MGGAC run on ordered AgBTeS0.5Se0.5 (space group C2, #5) finished: computed energy band gap = 1.52 eV
MACE-MPA-0 (machine-learned potential) run on CaPtGe (space group P63/mmc) finished: E_form = -0.87 eV/atom
HSE12s run on Ba2Sr3LaCa6 (space group I4mm) finished: mean atomic volume = 50.6 Å^3/atom
SevenNet-l3i5 (machine-learned potential) run on Bi2PbSrLi2 (space group P-3m1, #164) finished: E_form = -0.52 eV/atom
PET-OMAD-S (machine-learned potential) run on HgAgCuSiTe4 (space group I-4, #82) finished: mean atomic volume = 29.1 Å^3/atom
DD-PBE0 run on TlCaSCl (space group R3m, #160) finished: computed Eg (direct) = 4.365 eV
r²SCAN run on SnCaTe2 (space group P4/mmm, #123) finished: lattice constant a = 4.520 angstrom, cell length c = 6.383 angstrom, density ρ = 5.272 g cm⁻³, avg. NN distance rNN = 3.191 angstrom
AM05 run on ordered Nb2In0.5Ga0.5 (space group C2/m, #12) finished: near-Fermi-level density of states (DOS, window half-width ≈ 0.2 eV) = 0.953 states/eV per atom
HISS+SOC run on Sn3PtBa (space group I4mm, #107) finished: mean atomic volume = 26.5 Å^3/atom
PET-OMAD-S (machine-learned potential) run on Ga2Sr3As4 (space group C2/m, #12) finished: bulk modulus = 37 GPa
WC run on AuAgLa2 (space group R3m, #160) finished: E_form = -0.23 eV/atom
DFT-LDA run on ZrScInAl (space group I4/mmm) finished: computed energy band gap = 0.00 eV
r2SCAN+SOC run on Bi2Sn2Te2S3 (space group Cm, #8) (remark: doubtful: the cell and its end members may not have kept one structure) finished: ΔH_mix relative to Sn2Bi2Te5 (Cm) and Sn2Bi2S5 (Cm) = 25.80 meV per atom
r²SCAN run on BeCaAsH (space group P3m1, #156) finished: mean atomic volume = 14.6 Å^3/atom
GGA-PBEsol run on open-framework silicon (Si24) (space group Cmcm, #63), applied [010]–[001] shear of +3.38% finished: lowest optical phonon frequency at Γ (imaginary shown as negative) = 54.75 cm-1
r²SCAN run on Zn2GeTe4 (space group I-42m, #121) finished: hole eff. mass (directional harmonic avg.) = 0.356 m_e
HISS run on Ga3AlN2P2 (space group Amm2) finished: mean atomic volume = 15.0 Å^3/atom
HSE run on Rb2ThAu2Se4 (space group C2/m) finished: computed energy band gap = 1.63 eV
r2SCAN+D3(BJ)-ATM run on NbCs2O3F (space group I4mm, #107), using the Rb2NbO3F cell parameters finished: average high-frequency dielectric constant = 4.006, mean long-wavelength refractive index = 2.002, double refraction (ne − no) = -0.232
r2SCAN+D3(BJ) run on ordered Al0.25In0.75Se2 (space group Cm, #8) finished: average bond length from In to its 5 closest atoms = 2.709 angstrom, average bond length from Al to its 5 closest atoms = 2.572 angstrom
HSE12 run on MnLa2O4 (space group I4/mmm, #139), at a pressure of 16 GPa finished: highest spin magnetic moment among all atomic sites = 2.666 Bohr magnetons
MVS run on AlTlPAs (space group Cm, #8) finished: hole eff. mass (directional harmonic avg.) = 0.261 m_e
GGA-PBEsol run on ordered Cs0.25K0.25Rb0.5NaTe (space group I4mm, #107) finished: effective mass of electrons = 0.22 m_e
GGA-PBEsol run on rock-salt hafnium nitride, uniaxially strained by +1.2% along [111] finished: near-Fermi-level density of states (DOS, window half-width ≈ 0.2 eV) = 0.297 states/eV per atom, average Fermi velocity = 10.95 10⁵ m/s, strain-induced change in total energy = 1.671 meV per atom, σ_uniaxial (tensile > 0) = 4.040 GPa